Ga-Zn-O in the amorphous phase (Ga:Zn at. ratio 1:1), O atom (bonded to 1 Ga and 2 Zn; 3.07 Å from the defect) at an O vacancy holding one H (charge +1; as H on metal; the missing O was bonded to 2 Ga and 2 Zn; nearest metals Ga at 1.8 Å, Zn at 2.0 Å, Ga at 2.5 Å, Zn at 2.7 Å and Zn at 2.9 Å) by HSE06 on r2SCAN geometries (remark: such values missed their lab check; a learned potential made the glass) → nuclear quadrupole coupling constant C_Q of ¹⁷O -4.29 MHz
amorphous InGaZnO_x (In/Ga/Zn molar ratio 1/1/2), O atom (bonded to 1 In, 1 Ga and 1 Zn; to 2 In, 1 Ga and 1 Zn without the defect; 2.43 Å from the defect) at an O vacancy holding one H (charge -1; as H on metal; the missing O was bonded to 1 In, 1 Ga and 2 Zn; nearest metals In at 1.7 Å, In at 2.1 Å, Zn at 2.2 Å, Ga at 2.7 Å and Zn at 3.2 Å) by HSE06 on r2SCAN geometries (remark: such values missed their lab check; a learned potential made the glass; metals trap two of the electrons, and in HSE06 such forms are almost never as stable as charge +1; includes a lasting rearrangement of the glass) → nuclear quadrupole coupling constant C_Q of ¹⁷O 4.58 MHz
amorphous InGaZnO_x (In/Ga/Zn molar ratio 2/1/2), O atom (bonded to 2 In, 1 Ga and 1 Zn at 1.98 to 2.28 Å), defect-free, quenched sample 4 by HSE06 on r2SCAN geometries (remark: such values missed their lab check; a learned potential made the glass) → nuclear quadrupole coupling constant C_Q of ¹⁷O 3.45 MHz
amorphous In-Ga oxide (In:Ga = 1:5), O atom (bonded to 1 In and 3 Ga; to 1 In and 2 Ga without the defect; 2.53 Å from the defect) at an O vacancy holding one H (charge -1; as H on metal; the missing O was bonded to 3 Ga; nearest metals Ga at 2.1 Å, Ga at 2.2 Å, Ga at 2.3 Å, Ga at 3.1 Å and Ga at 3.7 Å) by r²SCAN (remark: such values missed their lab check; a learned potential made the glass; metals trap two of the electrons, and in HSE06 such forms are almost never as stable as charge +1; includes a lasting rearrangement of the glass) → nuclear quadrupole coupling constant C_Q of ¹⁷O 4.08 MHz, EFG tensor asymmetry 0.73
amorphous Ga2O3 (a-Ga2O3), O atom (bonded to 3 Ga; 2.59 Å from the defect) at an O vacancy (charge 0; the missing O was bonded to 3 Ga; nearest metals Ga at 1.5 Å, Ga at 1.7 Å, Ga at 2.2 Å, Ga at 3.3 Å and Ga at 3.5 Å) by LAK on r2SCAN geometries (remark: such values missed their lab check; a learned potential made the glass) → nuclear quadrupole coupling constant C_Q of ¹⁷O 5.29 MHz
amorphous In-Ga-Zn oxide (In:Ga:Zn = 1:3:2), O atom (bonded to 1 In, 1 Ga and 1 Zn at 1.81 to 2.04 Å), defect-free, quenched sample 1 by LAK on r2SCAN geometries (remark: such values missed their lab check; a learned potential made the glass) → nuclear quadrupole coupling constant C_Q of ¹⁷O 4.09 MHz
low-density a-InGaZnO4 (ρ = 4.75 g/cm³), O atom (bonded to 2 In and 1 Ga; 3.07 Å from the defect) at interstitial H (charge -1; as a hydroxyl; nearest metals In at 2.5 Å, Zn at 2.5 Å, In at 2.8 Å, Ga at 2.9 Å and In at 3.0 Å) by HSE06 on r2SCAN geometries (remark: such values missed their lab check; a learned potential made the glass; metals trap two of the electrons, and in HSE06 such forms are almost never as stable as charge +1) → nuclear quadrupole coupling constant C_Q of ¹⁷O 6.41 MHz
amorphous InGaZnO_x (In/Ga/Zn molar ratio 2/2/1), O atom (bonded to 3 In; 2.58 Å from the defect) at interstitial H (charge -1; as H on metal; nearest metals Zn at 1.9 Å, In at 1.9 Å, In at 2.1 Å, In at 3.2 Å and In at 3.3 Å) by r²SCAN (remark: such values missed their lab check; a learned potential made the glass; usually not the lowest form at this charge) → nuclear quadrupole coupling constant C_Q of ¹⁷O 2.76 MHz, EFG tensor asymmetry 0.80
amorphous In-Zn oxide (In:Zn = 1:3), O atom (bonded to 1 In and 3 Zn; 3.99 Å from the defect) at an O vacancy holding one H (charge -1; as H on metal; the missing O was bonded to 3 In and 1 Zn; nearest metals In at 1.7 Å, Zn at 2.0 Å, Zn at 2.2 Å, Zn at 2.7 Å and Zn at 3.0 Å) by LAK on r2SCAN geometries (remark: such values missed their lab check; a learned potential made the glass; it may ionize in a larger cell; metals trap two of the electrons, and in HSE06 such forms are almost never as stable as charge +1; the sign means little, as η is near 1) → nuclear quadrupole coupling constant C_Q of ¹⁷O -1.26 MHz
Ga-Zn-O in the amorphous phase (Ga:Zn at. ratio 2:1), O atom (bonded to 2 Ga and 1 Zn at 1.80 to 1.93 Å), defect-free, quenched sample 2 by HSE06 on r2SCAN geometries (remark: such values missed their lab check; a learned potential made the glass) → nuclear quadrupole coupling constant C_Q of ¹⁷O 5.61 MHz
amorphous InGaZnO_x (In/Ga/Zn molar ratio 2/1/1), O atom (bonded to 2 In and 1 Ga; 3.90 Å from the defect) at interstitial H (charge -1; as a hydroxyl; nearest metals Ga at 2.5 Å, Ga at 2.6 Å, In at 2.8 Å, Ga at 3.1 Å and Ga at 3.1 Å) by LAK on r2SCAN geometries (remark: such values missed their lab check; a learned potential made the glass; it may ionize in a larger cell; metals trap two of the electrons, and in HSE06 such forms are almost never as stable as charge +1; includes a lasting rearrangement of the glass) → nuclear quadrupole coupling constant C_Q of ¹⁷O 4.80 MHz
Ga-Zn-O in the amorphous phase (Ga:Zn at. ratio 1:2), O atom (bonded to 2 Ga and 1 Zn at 1.86 to 1.93 Å), defect-free, quenched sample 1 by r²SCAN (remark: such values missed their lab check; a learned potential made the glass) → nuclear quadrupole coupling constant C_Q of ¹⁷O 5.72 MHz, EFG tensor asymmetry 0.19
amorphous In-Ga-Zn oxide (In:Ga:Zn = 1:2:1), O atom (bonded to 1 Ga and 2 Zn; 3.86 Å from the defect) at interstitial H (charge +1; as a hydroxyl; nearest metals Zn at 2.3 Å, Ga at 2.5 Å, In at 2.7 Å, Zn at 2.8 Å and Ga at 3.0 Å) by HSE06 on r2SCAN geometries (remark: such values missed their lab check; a learned potential made the glass; includes a lasting rearrangement of the glass) → nuclear quadrupole coupling constant C_Q of ¹⁷O 5.82 MHz
amorphous In-Zn oxide (In:Zn = 1:5), O atom (bonded to 4 Zn; 3.89 Å from the defect) at interstitial H (charge -1; as H on metal; nearest metals Zn at 1.6 Å, Zn at 1.7 Å, Zn at 2.4 Å, Zn at 2.6 Å and Zn at 3.1 Å) by LAK on r2SCAN geometries (remark: such values missed their lab check; a learned potential made the glass; usually not the lowest form at this charge) → nuclear quadrupole coupling constant C_Q of ¹⁷O 2.85 MHz
amorphous InGaZnO_x (In/Ga/Zn molar ratio 1/1/4), O atom (bonded to 1 Ga and 3 Zn at 1.91 to 2.07 Å), defect-free, quenched sample 1 by r²SCAN (remark: such values missed their lab check; a learned potential made the glass) → nuclear quadrupole coupling constant C_Q of ¹⁷O -1.35 MHz, EFG tensor asymmetry 0.47
amorphous In-Ga-Zn oxide (In:Ga:Zn = 5:1:3), O atom (bonded to 4 Zn; 3.13 Å from the defect) at an O vacancy (charge +2; the missing O was bonded to 2 In and 2 Zn; nearest metals Zn at 2.3 Å, In at 2.6 Å, Zn at 2.8 Å, In at 2.8 Å and Ga at 3.1 Å) by LAK on r2SCAN geometries (remark: such values missed their lab check; a learned potential made the glass; includes a lasting rearrangement of the glass) → nuclear quadrupole coupling constant C_Q of ¹⁷O 1.91 MHz
Ga-Zn-O in the amorphous phase (Ga:Zn at. ratio 1:5), O atom (bonded to 1 Ga and 2 Zn; 3.77 Å from the defect) at interstitial H (charge +1; as a hydroxyl; nearest metals Zn at 2.4 Å, Zn at 2.6 Å, Zn at 2.6 Å, Zn at 3.0 Å and Ga at 3.0 Å) by HSE06 on r2SCAN geometries (remark: such values missed their lab check; a learned potential made the glass) → nuclear quadrupole coupling constant C_Q of ¹⁷O 4.23 MHz
In-Zn-O in the amorphous phase (In:Zn at. ratio 2:1), O atom (bonded to 2 In and 2 Zn; 3.74 Å from the defect) at an O vacancy holding two H (charge 0; as two H on metals; the missing O was bonded to 2 In and 2 Zn; nearest metals In at 2.1 Å, Zn at 2.2 Å, Zn at 2.3 Å, In at 2.3 Å and Zn at 3.3 Å) by r²SCAN (remark: such values missed their lab check; a learned potential made the glass) → nuclear quadrupole coupling constant C_Q of ¹⁷O 2.52 MHz, EFG tensor asymmetry 0.77
amorphous InGaZnO_x (In/Ga/Zn molar ratio 2/3/1), O atom (bonded to 2 In and 2 Ga; 3.76 Å from the defect) at an O vacancy holding one H (charge -1; as H on metal; the missing O was bonded to 1 In and 2 Ga; nearest metals Ga at 1.6 Å, Ga at 2.2 Å, In at 2.5 Å, Ga at 2.7 Å and Ga at 3.5 Å) by LAK on r2SCAN geometries (remark: such values missed their lab check; a learned potential made the glass; it may ionize in a larger cell; metals trap two of the electrons, and in HSE06 such forms are almost never as stable as charge +1) → nuclear quadrupole coupling constant C_Q of ¹⁷O 2.58 MHz
amorphous In-Zn oxide (In:Zn = 1:1), O atom (bonded to 3 In and 1 Zn; to 2 In and 1 Zn without the defect; 2.63 Å from the defect) at interstitial H (charge -1; as H on metal; nearest metals Zn at 1.6 Å, Zn at 1.8 Å, In at 2.6 Å, In at 2.8 Å and Zn at 3.2 Å) by LAK on r2SCAN geometries (remark: such values missed their lab check; a learned potential made the glass; usually not the lowest form at this charge; includes a lasting rearrangement of the glass) → nuclear quadrupole coupling constant C_Q of ¹⁷O -1.89 MHz
In-Ga-O in the amorphous phase (In:Ga at. ratio 1:2), O atom (neighbours Ga at 1.92 Å (which has 6 O), In at 2.08 Å (6 O), In at 2.13 Å (5 O); 3.02 Å from the defect) at interstitial H (charge -1; as H on metal; nearest metals In at 1.8 Å, Ga at 2.1 Å, Ga at 3.1 Å, Ga at 3.4 Å and Ga at 3.7 Å) by LAK on r2SCAN geometries (remark: such values missed their lab check; a learned potential made the glass; usually not the lowest form at this charge) → nuclear quadrupole coupling constant C_Q of ¹⁷O 4.52 MHz, EFG tensor asymmetry 0.40
amorphous In-Ga oxide (In:Ga = 3:1), O atom (bonded to 2 In and 1 Ga; 2.92 Å from the defect) at an O vacancy holding one H (charge -1; as H on metal; the missing O was bonded to 3 In and 1 Ga; nearest metals Ga at 1.3 Å, In at 1.7 Å, In at 2.6 Å, In at 2.6 Å and In at 3.7 Å) by LAK on r2SCAN geometries (remark: such values missed their lab check; a learned potential made the glass; metals trap two of the electrons, and in HSE06 such forms are almost never as stable as charge +1) → nuclear quadrupole coupling constant C_Q of ¹⁷O 4.05 MHz
amorphous InGaZnO_x (In/Ga/Zn molar ratio 4/1/1), O atom (bonded to 3 In; 2.52 Å from the defect) at an O vacancy holding one H (charge -1; as H on metal; the missing O was bonded to 4 In; nearest metals In at 1.8 Å, In at 2.0 Å, In at 2.6 Å, In at 2.8 Å and In at 3.4 Å) by HSE06 on r2SCAN geometries (remark: such values missed their lab check; a learned potential made the glass; it may ionize in a larger cell; metals trap two of the electrons, and in HSE06 such forms are almost never as stable as charge +1) → nuclear quadrupole coupling constant C_Q of ¹⁷O 5.05 MHz
amorphous InGaZnO_x (In/Ga/Zn molar ratio 3/1/1), O atom (bonded to 3 In and 1 Zn; 3.25 Å from the defect) at an O vacancy (charge +2; the missing O was bonded to 2 In and 2 Zn; nearest metals In at 2.2 Å, In at 2.3 Å, Zn at 2.4 Å, Zn at 2.8 Å and Zn at 3.0 Å) by r²SCAN (remark: such values missed their lab check; a learned potential made the glass) → nuclear quadrupole coupling constant C_Q of ¹⁷O 3.49 MHz, EFG tensor asymmetry 0.75